{"formula": "TlPF6", "sg": "No. 166", "case": "+1.6% equibiaxial strain in (0001), other strain components zero", "xc": "r²SCAN", "remark": "without LO-TO splitting", "highest zone-center phonon [cm⁻¹]": 796}
{"formula": "YHfN", "sg": "No. 187", "xc": "HSE06", "remark": "without LO-TO splitting", "highest zone-center phonon [cm⁻¹]": 558}
{"formula": "TaNb2Au6In3", "sg": "Cmmm", "xc": "PBEsol", "remark": "without LO-TO splitting", "highest zone-center phonon [cm⁻¹]": 191}
{"formula": "HfAlC2", "sg": "No. 123", "case": "+2.4% uniaxial deformation along [001]", "xc": "HSE06", "remark": "without LO-TO splitting", "highest zone-center phonon [cm⁻¹]": 608}
{"formula": "MoPt2-type VPt2", "sg": "No. 71", "case": "+2% equibiaxial strain in (001), other strain components zero", "xc": "r²SCAN", "remark": "without LO-TO splitting", "highest zone-center phonon [cm⁻¹]": 200}
{"formula": "KAu2SbSe4", "sg": "No. 121", "case": "at the lattice parameters of KAg2SbSe4", "xc": "r²SCAN", "remark": "without LO-TO splitting", "highest zone-center phonon [cm⁻¹]": 225}
{"formula": "Cs3Au2Br", "sg": "No. 71", "xc": "r²SCAN", "remark": "without LO-TO splitting", "highest zone-center phonon [cm⁻¹]": 77}
{"formula": "Ba2SrCa", "sg": "No. 216", "xc": "HSE06", "remark": "without LO-TO splitting", "highest zone-center phonon [cm⁻¹]": 108}
{"formula": "Y2IrSi", "sg": "No. 38", "case": "+2% axial strain along [001] at fixed cross-section", "xc": "PET-OMat-S (machine-learned potential)", "remark": "without LO-TO splitting", "highest zone-center phonon [cm⁻¹]": 306}
{"formula": "SbNS2Cl6", "sg": "No. 71", "case": "at a pressure of 0.5 GPa", "xc": "r²SCAN+D3(BJ)", "remark": "without LO-TO splitting", "highest zone-center phonon [cm⁻¹]": 1552}
{"formula": "TaMoSi", "sg": "No. 69", "xc": "PET-OMAD-S (machine-learned potential)", "remark": "without LO-TO splitting", "highest zone-center phonon [cm⁻¹]": 448}
{"formula": "PdPtAgGa", "sg": "I4/mmm", "case": "+1% biaxial strain in the (001) plane", "xc": "PBEsol", "remark": "without LO-TO splitting", "highest zone-center phonon [cm⁻¹]": 226}
{"formula": "Ag5Al", "sg": "No. 123", "case": "+0.75% uniaxial deformation along [100]", "xc": "EAM (force field)", "remark": "without LO-TO splitting", "highest zone-center phonon [cm⁻¹]": 243}
{"formula": "In2GaAl2Sb5", "sg": "Imm2", "xc": "LDA", "remark": "without LO-TO splitting", "highest zone-center phonon [cm⁻¹]": 315}
{"formula": "Ba2MgS3", "sg": "No. 164", "case": "at the lattice parameters of Sr2MgS3", "xc": "HSE06", "remark": "without LO-TO splitting", "highest zone-center phonon [cm⁻¹]": 332}
{"formula": "ScBiS3", "sg": "No. 161", "case": "+1.6% uniaxial deformation along [1-100]", "xc": "r²SCAN", "remark": "without LO-TO splitting", "highest zone-center phonon [cm⁻¹]": 340}
{"formula": "Ti3MnFe2", "sg": "No. 123", "xc": "PBEsol", "remark": "without LO-TO splitting", "highest zone-center phonon [cm⁻¹]": 370}
{"formula": "AlGaF6", "sg": "No. 148", "xc": "r²SCAN", "remark": "without LO-TO splitting", "highest zone-center phonon [cm⁻¹]": 681}
{"formula": "CaPtNiGa2", "sg": "I-4m2", "xc": "PBEsol", "remark": "without LO-TO splitting", "highest zone-center phonon [cm⁻¹]": 242}
{"formula": "YLaAl4", "sg": "No. 216", "case": "at the lattice parameters of YScAl4", "xc": "PET-OMat-S (machine-learned potential)", "remark": "without LO-TO splitting", "highest zone-center phonon [cm⁻¹]": 418}
{"formula": "V2MoN3", "sg": "No. 155", "case": "at the lattice parameters of Ta2MoN3", "xc": "PET-MAD-S 1.6 (machine-learned potential)", "remark": "without LO-TO splitting", "highest zone-center phonon [cm⁻¹]": 517}
{"formula": "CaRh2C2", "sg": "Fddd", "xc": "MACE-MPA-0 (machine-learned potential)", "remark": "without LO-TO splitting", "highest zone-center phonon [cm⁻¹]": 614}
{"formula": "Sc2RuPt", "sg": "No. 123", "xc": "PET-OMat-S (machine-learned potential)", "remark": "without LO-TO splitting", "highest zone-center phonon [cm⁻¹]": 312}
{"formula": "EuPd2Pt2Ag", "sg": "No. 44", "xc": "r²SCAN", "remark": "without LO-TO splitting", "highest zone-center phonon [cm⁻¹]": 261}